Calculated properties

RhPtPd4 in C2/m, (001) surface, 12.6 Å film / r2SCAN / DOS within ~0.2 eV of E$_F$ 2.082 states/eV per atom
RhCo$_3$Ni$_2$ intermetallic in #156 / PBEsol / length of lattice vector a 2.526 angstrom / cell length c 12.05 angstrom / mass per unit volume 9.897 g/cc / average nearest-neighbor distance 2.453 angstrom / shortest interatomic distance d$_{min}$ 2.431 angstrom
RuInI6 in C2, sheet, 1 layer / r2SCAN+D3(BJ) / maximum site-projected spin moment 0.768 Bohr magnetons
CoPt$_5$Ni$_6$ intermetallic in #71 / EAM (force field) / compression modulus 208 GPa
Zr$_2$TiS$_3$Se$_3$, Ta$_\text{Zr}$ defect (next to 3 S and 3 Se) in a sheet, 1 in every 6 substituted / TM (remark: doubtful: it includes the strain energy of another functional's geometry) / energy of substitution 1.71 eV
Sn5Ge9 in Cm / LAK / DOS within ~0.4 eV of E$_F$ 0.042 states/eV per atom
Ga$_2$SSe$_2$ in #8, (010) facet, film 5.6 angstroms in thickness / PBEsol / surface energy per unit area 0.47 J/m²
Au$_3$Ag$_5$ intermetallic in #119, (100) facet, film 10.2 angstroms in thickness / HSE06 / electron work function 4.39 eV
cesium lanthanum lead fluoride CsLaPbF$_6$ in #143, neutral La$_\text{i}$ defect, 27-atom simulation cell / PBEsol (remark: doubtful) / net spin magnetic moment per cell 0.333 Bohr magnetons / maximum site-projected spin moment 0.055 Bohr magnetons
chromium nitride Cr$_4$N in #43 / r2SCAN / formation enthalpy 0.07 eV atom⁻¹
Na3LiI4 in Cmmm, Pb substituting for Na (site 2 of 2), 1 in 12 / r2SCANh / theoretical widest gap in the density of states around E$_F$ 3.038 eV / theoretical energy of the lowest unoccupied state relative to the highest occupied state 1.375 eV / net spin magnetic moment per cell 1 Bohr magnetons / maximum site-projected spin moment 0.468 Bohr magnetons
zirconium titanium nitride Zr$_5$TiN$_6$ in #12, Nb$_\text{Zr}$ defect (site 1 of 3), 1 in every 15 substituted / r2SCAN / DOS within ~0.4 eV of E$_F$ 0.374 states/eV per atom
thorium carbide ThC, (001) slab, ca. 8 Å thick, outermost thorium exchanged for yttrium / r2SCAN / DOS within ~0.2 eV of E$_F$ 0.820 states/eV per atom
Ni3In in P63/mmc, (0001) surface, 6.2 Å film / r2SCAN / surface energy per unit area 1.59 J/m²
Pt5Se9Te in P3m1, neutral Se vacancy (site 7 of 9), 45-atom cell, from the pure elements / HSE06+D3(BJ) (remark: doubtful: it includes the strain energy of another functional's geometry) / formation enthalpy 2.50 eV
ZrCo$_2$BSi in #107 / PBEsol / DOS within ~0.4 eV of E$_F$ 0.539 states/eV per atom
Ca$_3$Rh$_8$In intermetallic in #8, neutral V$_\text{Ca}$ defect (next to 3 Ca, 1 In and 12 Rh), 36-atom supercell, referenced to the pure elements / r2SCAN / formation enthalpy 2.96 eV
Cd$_3$Hg$_3$S$_4$Se$_2$ in #156 / SCAN+rVV10 / theoretical energy of the lowest unoccupied state relative to the highest occupied state 0.015 eV
platinum tin sulfide PtSnS in #29, (100) facet, film 6.1 angstroms in thickness / r2SCAN / VBM depth below vacuum 5.71 eV
BaZnGa$_2$Al intermetallic in #119 / PBEsol+U / DOS within ~0.4 eV of E$_F$ 0.354 states/eV per atom
PdGeS$_3$ in #36, two-dimensional (2D) nanosheet, number of layers: 1 / HLE16 / VBM depth below vacuum 7.33 eV
MgGa$_2$ intermetallic in #194, (0001) facet, film 10.2 angstroms in thickness / optB86b-vdW (remark: doubtful: it includes the strain energy of another functional's geometry) / surface energy per unit area 1.30 J/m²
PdAu$_4$In$_2$ intermetallic in #65, Cd$_\text{In}$ defect, 1 in every 8 substituted / r2SCAN+SOC (remark: doubtful: it includes the strain energy of another functional's geometry) / energy of substitution 0.06 eV
Cu$_4$Al intermetallic in #198 / TM / DOS within ~0.4 eV of E$_F$ 0.310 states/eV per atom
La$_3$ZnIn$_2$ intermetallic in #164, (10$\bar{1}$0) facet, film 14.1 angstroms in thickness / PBEsol / DOS within ~0.2 eV of E$_F$ 0.962 states/eV per atom
hafnium tantalum niobium sulfide HfTaNb$_2$S$_8$, Se$_\text{S}$ defect (next to 2 Nb and 1 Ta) in a sheet, 1 in every 24 substituted / r2SCAN / energy of substitution 0.37 eV
CoTeI in #59, two-dimensional (2D) nanosheet, 2-layer-thick film / PBEsol+DMFT / largest long-lived d-shell local moment in the paramagnetic state 0.198 Bohr magnetons / largest instantaneous d-shell magnetic moment 1.356 Bohr magnetons / quasiparticle mass enhancement 1.560
BaAuCu intermetallic in #187, Ni$_\text{Au}$ defect, 1 in every 8 substituted / PET-OMat-S (machine-learned potential) / energy of substitution 1.61 eV
Ni2GaGeO6 in R3 / LDA / DOS within ~0.4 eV of E$_F$ 0.276 states/eV per atom / spin polarisation near the Fermi level 67.50 % / maximum site-projected spin moment 1.169 Bohr magnetons
RhPt2Bi4, (001) film, about 12 Å thick (on the ordered crystal's own axes), with As for the outermost Bi / PBEsol / electron work function 4.89 eV
magnesium vanadium iodide MgVI$_4$, neutral v$_\text{I}$ defect (next to 2 Mg and 1 V) in a sheet, 36-atom simulation cell / HSEsol / E$_{vac}$ − E$_{CBM}$ 2.89 eV
Ge$_5$Si$_5$C$_2$ in #1 / r2SCAN+SOC / DOS within ~0.4 eV of E$_F$ 0.109 states/eV per atom